rutile-phase TiO2 containing 2 Sc in place of Ti and 1 vacant O site per 8 formula units (lowest arrangement found, (110) film clamped to the lattice of IrO2, space group Imm2, the ideal rutile cell's axes a ≤ b) was studied in DFT (PBEsol) (remark: not checked against measurements; for one orientation of the dopants), where its lattice constant a equals 4.550 Å, its lattice constant b equals 4.550 Å, its lattice constant c equals 3.157 Å, its volume per formula unit equals 32.52 Å³ and its largest deviation of a cell angle from 90° equals 5.5 degrees.

Within r2SCAN meta-GGA, F at the Σ5 (310)[001] symmetric tilt grain boundary in bcc W (interstitial, 3.15 solute atoms per nm²) is found to have a shortest F-W distance of 2.12 Å, a Bader charge of the F solute of -0.83 e and an expansion normal to the boundary, relative to the clean one of 0.12 Å.

a neutral F atom interacting with a neutral Ba atom in vacuum (lowest-energy electronic solution found, interaction potential in units of the bare nucleus–nucleus Coulomb energy) was studied in scalar-relativistic r2SCAN (remark: not checked against measurements), where its screening function (0.5 Å apart) equals 0.0660, its screening function (0.6 Å apart) equals 0.0458, its screening function (0.7 Å apart) equals 0.0329, its screening function (0.8 Å apart) equals 0.0230, its screening function (0.9 Å apart) equals 0.0154 and its screening function (1 Å apart) equals 0.0100.

Within ωB97X-D3(BJ), gaseous Ir(CO)3(NO)⁻ (doublet, anion of: tricarbonyl(nitrosyl)iridium) is found to have a Hirshfeld charge on the Ir atom of -0.10 e, a Hirshfeld charge on each carbonyl ligand of -0.21 e, a Hirshfeld charge on the nitrosyl ligand of -0.28 e, a Hirshfeld spin population on the Ir atom of -0.05, a lowest Hirshfeld spin population on one carbonyl ligand of -0.02 and a highest Hirshfeld spin population on one carbonyl ligand of 0.06.

one Cd atom dissolved in the fluorosilicate dielectric (SiOF) with 7% F (lowest-energy site per supercell, averaged over supercells) was studied in HSE06 on r2SCAN geometries (remark: not checked against measurements; the glass is a bond-switching model), where its transition level above valence band (+2/+1) equals 2.66 eV and its transition level above valence band (+1/0) equals 3.45 eV.

Within ωB97M-V//ωB97X-D3(BJ), the gas-phase insertion HfF4 + SiCl2 → Hf(SiCl2F)F3 (remark: this method missed its lab check on transition metals' reaction enthalpies) is found to have a reaction enthalpy at 298 K of -51.2 kJ/mol, a Gibbs energy of reaction at 100 °C and 1 bar of 4.2 kJ/mol, a Gibbs energy of reaction at 200 °C and 1 bar of 20.0 kJ/mol, a Gibbs energy of reaction at 300 °C and 1 bar of 35.9 kJ/mol and a Gibbs energy of reaction at 400 °C and 1 bar of 51.7 kJ/mol.

Within r2SCAN+rVV10, a T-phase (P42/nmc) HfO2 (101) film with 6 layers of metal ions and vacuum on both sides (indexed on a 3.6 × 3.6 × 5.2 Å cell, bare, doped with 1 Nb for Hf and 1 N for O per 45 Å² cell, dopants in the middle layers) (remark: not checked against measurements; the doped film is only metastable) is found to have a solution energy (taking up monoclinic NbON and giving off monoclinic HfO2) of 0.560 eV per Nb and a magnitude of the change on doping in the vacuum-level step of 0.03 eV.

a free-standing (010) film of 8 cation layers cut from monoclinic (P21/c) Hf0.5Zr0.5O2 (Hf and Zr in alternate planes, bare) was studied in r2SCAN+rVV10 (remark: the same calculation in HSE06 missed its lab check; the k-mesh can miss a band edge), where its ionisation energy (from the bulk band edge, face with the higher vacuum level) equals 8.17 eV and its ionisation energy (from the bulk band edge, face with the lower vacuum level) equals 8.14 eV.

Within BEEF-vdW + harmonic transition-state theory on rescaled rev-vdW-DF2 geometries and vibrations, O out-diffusion at the Ru(0001) surface (3 O adatoms per cell (5.2 nm⁻²), the most weakly bound one resurfacing from its preferred site at most 2.15 Å deep to its preferred surface site while the rest remain adsorbed) (remark: not checked against measurements) is found to have a log10 of the rate constant in s⁻¹ (200 °C) of 6.2, a log10 of the rate constant in s⁻¹ (300 °C) of 7.5 and a log10 of the rate constant in s⁻¹ (400 °C) of 8.3.

planar-constrained hexagonal h-GaN with 25% of the cations replaced by Yb (zero pressure, one Ga36Yb12N48 SQS) was studied in r2SCAN meta-GGA (remark: not checked against measurements), where its energy relative to the wurtzite phase equals 308.3 meV per formula unit.

Within HSE06 (relaxed in HSE06), interstitial O2 in a-InGaZnO4 (void-adjacent site where it sits as triplet O2 in charge state 0, neither O bonded to a metal, EF at the CBM, relative to O2 gas) (remark: a learned potential made the glass; not checked against measurements, and a related check on crystals missed; without dispersion; one site in one model) is found to have a formation energy (charge 0) of 0.24 eV.

an interstitial O2 molecule in a-InGaZnO of composition In:Ga:Zn = 1:2:1 (mean of void-adjacent sites) was studied in HSE06 (relaxed in HSE06) (remark: a learned potential made the glass; not checked against measurements, and a related check on crystals missed), where its transition level below conduction band (0/-2) equals 0.70 eV, its transition level below conduction band (0/-1) equals 0.85 eV and its transition level below conduction band (-1/-2) equals 0.55 eV.

Within HSE06 (relaxed in HSE06), missing oxygen atom in amorphous In-Zn oxide with an In-to-Zn atomic ratio of 1:1 (number of atoms: 162, sample index: 5, Fermi level: CBM, reference: ½O2) (remark: a learned potential made the glass; not checked against measurements; the highest saddle's energy is only estimated; corrected for the glass's own relaxation) is found to have a lowest formation energy plus long-range migration barrier (charge +2) of 2.84 eV.

A freestanding (010) thin film (t = 1.84 nm) of NiSi in Pnma (slab of 11 atomic layers, ordered F adlayer (3.5 atoms/nm²) on the top surface) was studied in r2SCAN meta-GGA (remark: this method missed its lab check on elements' work functions), where its work function (mean of the top and bottom faces) equals 5.09 eV.

Within rev-vdW-DF2, the reaction cyclo[CH(SiH2)CHCHCHCH]* → (Cp)* + SiH2* on Sc/Si-terminated ScSi(010) (axes c < a < b) (remark: this method missed its lab check; the program warned about an electronic state) is found to have an activation barrier from the adsorbed reactant of 0.27 eV.

a V_O–N complex (2 N in place of 2 O next to the vacancy) near the a-SiO2/a-InGaZnO4 interface in model 2 (within non-crystalline InGaZnO4, 2.3 Å from interface no. 1) was studied in HSE06 hybrid DFT (remark: one site in one model; shallow levels aren't counted; a nearby site is lower; a lower state of another sort isn't counted; the defect moves or rebonds away from this site; includes a wider rearrangement of the stack; its depth differs with its charge), where its stable charge with the Fermi level at the VBM of amorphous InGaZnO4 equals 4 e and its stable charge with the Fermi level at the CBM of amorphous InGaZnO4 equals 0.00 e.

Within scalar-relativistic r2SCAN, an isolated pair of neutral Si and Te atoms (lowest electronic state found, relative to the separate atoms) (remark: not checked against measurements) is found to have an interaction energy (2 Å apart) of -3.544 eV.

The band of the Hf-Cl stretch of Cl bonded to Hf (one mode per cell) at the reacting site after the step O-HfCl3* + H2O → O-HfCl2(OH)* + HCl (earlier: HfCl4 binds at O-H and loses Cl as HCl) on α-cristobalite SiO2(101) with a single-silanol density of 4.9 nm⁻² (lateral cell size 1.6 nm²) was studied in DFT (PBEsol) (remark: the product may have lower forms), where its mean length of the stretching bonds equals 2.332 Å.

V_O in amorphous In-Ga-Zn-O (In:Ga:Zn = 10:1:1 at. ratio) (model 6 (177 atoms/cell)) was studied in HSE06 hybrid DFT (remark: a learned potential made the glass; not checked against measurements; corrected for the glass's own relaxation), where its long-range migration barrier from the deepest site (charge +2) equals 1.03 eV.

Within HISS, V_O–2H complex near the interface of a-HfO2 on a-In3GaZn2O8 (within non-crystalline HfO2, 0.0 Å from interface no. 2) (remark: one site in one model; includes a wider rearrangement of the stack; a lower structure may be missing; not checked against measurements) is found to have a binding energy (positive if bound) relative to 2 free H atoms (charge +2 before and after) of 5.14 eV and a binding energy (positive if bound) relative to 2 free H atoms (Fermi level at the CBM of amorphous In3GaZn2O8) of 5.14 eV.

The reaction C=C + HF → C(F)-CH of one molecule with one C=C bond in a-C:H network whose H atomic fraction is 36% (represented by C96H54) (at one 1.34 Å bond picked as typical, with the attacked C bonded to 3 C, and the double bond's other C to 1 H and 2 C at angles of 118° and 118° to the bond, at the transition state) was studied in r2SCAN+rVV10 (remark: the glass is a bond-switching model), where its imaginary wavenumber with the rest of the glass held still equals 1204 cm-1, its distance from the attacked C to the double bond's other C equals 1.40 Å, its distance from the attacked C to the molecule's F equals 2.18 Å, its distance from the molecule's F to the transferred H equals 1.38 Å and its distance from the double bond's other C to the transferred H equals 1.26 Å.

Within PBE0-D3(BJ), gaseous Hf(OMe)3(SMe) is found to have a Hf-O distance (centre to ligand) of 1.906 Å, a Hf-S distance (centre to ligand) of 2.450 Å, an intrinsic atomic orbital charge on the central Hf of 1.45 e and a Bader charge on the central Hf of 2.57 e.

Within PBE0-D3(BJ)//ωB97X-D3(BJ), the gas-phase dissociative electron attachment e⁻ + Ti(OMe)4(OH2) → Ti(OMe)3(OH2) + OCH3⁻ (remark: not checked against measurements) is found to have a thermochemical threshold energy at 0 K of 2.35 eV.

Within scalar-relativistic MP2, an isolated pair of neutral Sr and Sb atoms (lowest electronic state found, head-on collision, by centre-of-mass energy) (remark: not checked against measurements) is found to have a distance of closest approach (at 1 eV) of 2.410 Å, a distance of closest approach (at 3 eV) of 2.178 Å, a distance of closest approach (at 10 eV) of 1.872 Å, a distance of closest approach (at 30 eV) of 1.563 Å, a distance of closest approach (at 100 eV) of 1.233 Å and a distance of closest approach (at 300 eV) of 0.949 Å.

Within r2SCAN+rVV10, wurtzite ZnO with Mg on 50% of the cation sites ((0001) film at +1% biaxial strain, one quasi-random Zn24Mg24O48 cell) (remark: not checked against measurements) is found to have a lattice constant a of 3.280 Å and a lattice constant c of 5.069 Å.

Within rev-vdW-DF2, CCHCC on the Si-terminated PtSi(011) surface (axes b < a < c) is found to have a net Bader charge on the adsorbate of -1.62 e, a work function change on adsorption (one adsorbate per 1.58 nm²) of -0.17 eV and a highest harmonic wavenumber of the adsorbate of 3019 cm-1.

The reaction GeH3* + H* → GeH2* + H2(g) (elimination from an adsorbed fragment; the group's H leaves with the other site's H) at two neighbouring atoms of a step's edge (Si-GeH3 and Si-H) on H-covered Si(001)-(2×1) with unrebonded SB step edges, apart from the reacting sites (4.73 nm² slab cell) was studied in RPBE//r2SCAN+rVV10 (remark: not checked against measurements), where its activation barrier equals 2.20 eV and its reverse barrier (from an intermediate) equals 0.25 eV.

gaseous NiF(dmap) (name: (1-dimethylamino-2-propoxo)fluoronickel) was studied in ωB97M-V//ωB97X-D3(BJ), where its ground-state spin multiplicity equals 3.

L12 LuAl3 in Pm-3m was studied in r2SCAN + SOC (remark: not checked against measurements), where its electron-phonon coupling constant λ equals 0.240, its transport electron-phonon coupling constant λ_tr equals 0.244 and its logarithmic average phonon energy ω_log equals 23.6 meV.

The reaction Hf(HCOO)2* + F* + HCOOH(g) → Hf(HCOO)3* + HF(g) at a top Hf atom (originally bonded to 6 F) on (100) facet of HfF4 (lateral cell area of 1.52 nm²) was studied in rev-vdW-DF2//r2SCAN+rVV10 (remark: not checked against measurements), where its reaction energy of the ligand's uptake equals -0.32 eV.

Within ωB97M-V//ωB97X-D3(BJ), H atom elimination from ZrHF upon gas-phase electron capture to leave the ZrF⁻ anion (remark: not checked against measurements) is found to have a thermochemical threshold energy at 0 K of 2.16 eV.

Within r2SCAN ΔSCF on r2SCAN+rVV10 geometries, an O atom (bonded to O and Al of the surface) of adsorbed atomic O on pristine α-Al2O3(0001) (adsorbate coverage of 0.73 per nm²) (remark: not checked against measurements; less sure, as electrons probably drifted into a level that the hole pulls down) is found to have a core-level O 1s binding-energy shift (relative to O bonded to 2 H in gaseous H2O) of -3.36 eV and a final-state (screening) part of the O 1s shift (relative to O bonded to 2 H in gaseous H2O) of -3.79 eV.